Task: estimate the ωB97M-V//ωB97X-D3(BJ) result for the gas-phase protolysis NbCp(CO)4 + HCOOH → Nb(HCOO)(CO)4 + CpH.
Answer: κ$_{Eck}$ at 100 °C for the highest-lying TS 4.3, κ$_{Eck}$ at 200 °C for the highest-lying TS 2.3, κ$_{Eck}$ at 300 °C for the highest-lying TS 1.7 and κ$_{Eck}$ at 400 °C for the highest-lying TS 1.5

Q: What does PBEsol on r2SCAN geometries give for Pd replacing C (Pd$_{\mathrm{C}}$) in TaC (space group Fm$\bar{3}$m, cubic) (chemical potentials bounded by the elemental phases or spontaneous vacancy formation, competing compounds not considered) (remark: not checked against measurements)?
A: The Pd impurity formation energy in the Ta-rich limit, referenced to bulk Pd is 3.47 eV and the Pd impurity formation energy in the C-rich limit, referenced to bulk Pd is 3.90 eV.

Q: What does HSE06 ΔSCF give for a Si atom (bonded to 3 O at 1.65 to 1.72 Å; 1.5 Å from the defect's centre; 5.5 Å into the amorphous SiO2 from the interface) at an O vacancy (charge 0; 4.6 Å into the amorphous SiO2 from the interface) in a stack of 4H-SiC(1$\bar{1}$00) with an overlayer of SiO$_{2}$ (remark: atoms' shifts narrowly missed their lab check; one small model of the interface; the frozen core made Si's shifts 12% too large in test molecules)?
A: The ΔBE (Si 2p, same atom, with defect minus without) is -0.94 eV.

Task: estimate the optB88-vdW//rev-vdW-DF2 result for Rh(CH$_{2}$CHCH$_{2}$)$_{3}$* → Rh(CH$_{2}$CHCH$_{2}$)$_{2}$* + CH$_{2}$CHCH$_{2}$* on Rh(211) precovered with 7.9 O atoms/nm² (surface cell area 1.78 nm²) (remark: the same calculation in rev-vdW-DF2 missed its lab check on clean surfaces' barriers).
Answer: forward barrier E$_{a}$,fwd, referenced to the adsorbed reactant 0.26 eV and E$_{TS}$ − E(gas-phase reactant) -1.72 eV

Q: What does PBEsol give for a Sb interstitial (Sb$_{\mathrm{i}}$) in sinoite (Si$_{2}$N$_{2}$O) (ground-state configuration along the migration path) (remark: a rival form or path lies close; not checked against measurements)?
A: The relaxation volume for q = -1, E$_{F}$ at the VBM is 20.2 Å3 and the charge-state -1 relaxation volume, Fermi level pinned to the conduction band edge is 9.8 Å3.

Q: What does harmonic transition-state theory on optB88-vdW//rev-vdW-DF2 give for splitting of chemisorbed SiCl$_{2}$I$_{2}$ into adsorbed SiCl$_{2}$I and an iodine adatom on Si-terminated Mo$_{5}$Si$_{3}$(110) (remark: the same calculation in rev-vdW-DF2 missed its lab check on barriers; DFT didn't follow the whole path)?
A: The log10(k$_{f}$/s⁻¹) at 200 °C is 11.3, the log10(k$_{f}$/s⁻¹) at 300 °C is 11.5, the log10(k$_{f}$/s⁻¹) at 400 °C is 11.7, the log10 of the reverse rate constant in s⁻¹ at 300 °C, per site at unit coverages is -4.1 and the reactive sticking coefficient at 300 °C (log10) is 0.0.

Task: estimate the r2SCAN result for V_O near the a-SiO$_{2}$/β-Ga$_{2}$O$_{3}$($\bar{2}$01) interface (1.7 Å into the β-Ga$_{2}$O$_{3}$ layer from interface 1, site with 3 gallium neighbours) (remark: one site in one model; a nearby site is lower; a lower state of another sort isn't counted; not converged with the cell's size; the same calculation in HSE06 missed its lab check).
Answer: U_eff (q = +1) -0.23 eV

Q: What does harmonic transition-state theory on rev-vdW-DF2 give for the reaction MoCp2Cl2* → MoCp2Cl* + Cl* on Mo(110) precovered with 1.7 (Cp) per nm² (surface cell area 1.75 nm²) (remark: this method missed its lab check on clean surfaces' barriers; an adsorbed state may be short-lived; the path may rise further; only an estimate, as no saddle converged; may be too fast, as any rise to the separated fragments isn't counted; further bonds break past the saddle)?
A: The log10(k$_{f}$/s⁻¹) at 200 °C is 9.1, the log10(k$_{f}$/s⁻¹) at 300 °C is 9.8 and the log10(k$_{f}$/s⁻¹) at 400 °C is 10.2.

Task: estimate the RPBE//r2SCAN+rVV10 result for the reaction Cl* + AlMe2* → AlMe2Cl (ligand's removal by a reducing agent's fragment; following AlMe2Cl → AlMe2* + Cl*; the grafted Al is bonded to two Al of the surface) on bare Al(111) (1.10 nm² cell) (remark: not checked against measurements).
Answer: reaction energy with products at infinite separation -0.23 eV, ΔE$_{r}$ to the adsorbed product state, prior to desorption -0.31 eV and product desorption energy 0.09 eV

Task: estimate the r2SCAN-D4//ωB97X-D3(BJ) result for the gas-phase dissociative electron attachment e⁻ + CrCpF → CrF + Cp⁻ (remark: not checked against measurements).
Answer: thermodynamic energy threshold E$_{thr}$ at 0 K 1.30 eV

Task: estimate the r2SCAN result for interfacial Ti at coincident Rh(111)/TiN(001) (1 solute per 1.00 nm², 16:11 surface unit cell match, twist angle 4.3°, TiN strain 2.4% and -0.8%) (remark: this method missed its lab check; an idealized interface, with no sites tried inside the TiN; the host has moments that may be an artifact).
Answer: change in Griffith work of interfacial separation per solute atom (Rice-Wang, negative if embrittling), solute on the TiN fracture surface 4.89 eV and change in work of separation per unit area, solute on the TiN fracture surface 0.78 J m⁻²

Task: estimate the PBEsol result for layered hexagonal GaN alloyed with Sr and Hf (4.17% and 4.17% of the cation sublattice, respectively), flat layers imposed (zero stress, one Ga$_{44}$Sr$_{2}$Hf$_{2}$N$_{48}$ special quasirandom structure (SQS)) (remark: not checked against measurements).
Answer: a 3.365 Å and cell length c 4.725 Å

Q: What does HSE06 give for Na replacing Al (Na$_{\mathrm{Al}}$) in wurtzite AlN (space group P6$_{3}$mc, hexagonal) (charge +1, spin 3/2, about C3v symmetry, nucleus: N with 4 Al at 1.88 to 1.90 Å, 5.12 Å from the atom with the most spin, mean of 3 alike)?
A: The isotropic part of the nitrogen-14 hyperfine tensor is 0.27 MHz, the nitrogen-14 anisotropic hyperfine parameter (A∥ − a)/2 is 0.36 MHz, the ¹⁴N NQCC is 0.06 MHz, the atomic spin population (Voronoi partitioning) is 0.018 electrons, the s-projected spin magnetization within the atom's PAW sphere is 0.001 electrons and the spin-up minus spin-down p occupation in the atom's PAW sphere is 0.013 electrons.

Task: estimate the PBEsol on HSE06 geometries result for the Ga-Nb pair (Ga$_{\mathrm{Sn}}$–Nb$_{\mathrm{Sn}}$) in rutile SnO$_{2}$ (charge +1, spin 1/2, about Cs symmetry, nucleus: Nb with 6 O at 1.86 to 2.09 Å, part of the defect, 4.81 Å from the atom with the most spin) (remark: transition-metal guests' couplings missed their lab check).
Answer: A$_{iso}$(⁹³Nb) -0.16 MHz and dipolar ⁹³Nb hyperfine coupling T (A∥ = A$_{iso}$ + 2T) 0.08 MHz

Task: estimate the B3LYP-D4/C-PCM result for the aqueous cleavage of the Ti-N bond of Ti(NH2)3-NHTi(NH2)3 (a cluster model of a nitrogen-rich nitride of Ti) by water (hydrolyzed in pure water, 3 more waters included explicitly) (remark: this method missed its lab check; the metal has fewer neighbors than in many solids, so may react far more easily than its film; the metal may hold too few waters; ωB97M-V's barriers on metals are below measured ones; forms with a further bridge, which can be much lower, were left out).
Answer: rise in G at 25 °C evaluated between the same two points as the ωB97M-V barrier 15.2 kJ/mol

Q: What does rev-vdW-DF2 give for the band of the bend of OH bonded to Ga and In (mixed with the Si-O stretch of OH bonded to Si; the lower in wavenumber of 2 such; one mode per cell) at the reacting site after the step O-SiH3* + H2O → O-SiH2(OH)* + H2 (earlier: SiH3(NiPr2) binds at O-H and loses NiPr2 as HNiPr2) on amorphous InGaZnO$_{4}$ with a surface OH density of 6.9 nm⁻² (cell area 1.2 nm²) (remark: such values missed their lab check in r2SCAN+rVV10; one small patch, and a learned potential made the glass; the product may have lower forms)?
A: The band position (harmonic approximation) is 865 1/cm.